DFT results

YbF2 (P-62m)
functional: PBEsol with Hubbard-I f levels
calculated gap in the Hubbard-I limit, where it is zero or a 4f level sets it: 3.2 eV